Calculated properties

HSE06+D3(BJ) gives a sheet of WReS4 (space group P-1) (2 layers) a computed band gap of 0.49 eV.